Computed values

We ran HSE06 (partly with r²SCAN force constants) + T-matrix and Boltzmann transport on Nb on Mg's site in MgO (Fm-3m) (charge +3, no free-carrier scattering, 1e20 defects/cm³) (remark: the same calculation in r2SCAN missed its lab check on dopants that give free carriers; the defect's scattering is probably a little low) and found that its lattice thermal conductivity at 300 K (with only the defect's force-constant change) is 43.1 W/(m K).
We ran PBEsol (partly with r²SCAN force constants) + T-matrix and Boltzmann transport on N-site P (P(N)) in β-silicon nitride (6h N site, neutral, P relaxed off the site, 1e20 defects/cm³) (remark: the same calculation in r2SCAN missed its lab check; may not be converged in the phonon mesh; this method makes the pure crystal's conductivity far too high) and found that its lattice thermal conductivity at 300 K (perpendicular to c) is 65.9 W/(m K) and its lattice thermal conductivity at 300 K (along c) is 121 W/(m K).
When a H interstitial (Hᵢ) in sapphire (alumina) (charge +1, no free-carrier scattering, averaged over directions) is calculated with r²SCAN + T-matrix and Boltzmann transport (remark: this method missed its lab check on dopants that give free carriers; the defect's scattering is probably a little low), the lattice thermal conductivity at 300 K (1e17 defects/cm³) is 39.5 W/(m K), the lattice thermal conductivity at 300 K (1e18 defects/cm³) is 39.5 W/(m K), the lattice thermal conductivity at 300 K (1e19 defects/cm³) is 39.2 W/(m K), the lattice thermal conductivity at 300 K (1e20 defects/cm³) is 36.4 W/(m K) and the lattice thermal conductivity at 300 K (1e21 defects/cm³) is 25.7 W/(m K).
When In-site Zr (Zr(In)) in InP (indium phosphide) (charge +1, no free-carrier scattering, 1e20 defects/cm³) is calculated with HSE06 (partly with r²SCAN force constants) + T-matrix and Boltzmann transport (remark: the same calculation in r2SCAN missed its lab check on dopants that give free carriers; the defect's scattering is probably a little low), the lattice thermal conductivity at 300 K (free paths limited by boundaries to 20 nm) is 4.25 W/(m K), the lattice thermal conductivity at 300 K (free paths limited by boundaries to 100 nm) is 9.98 W/(m K) and the lattice thermal conductivity at 300 K (free paths limited by boundaries to 1000 nm) is 20.5 W/(m K).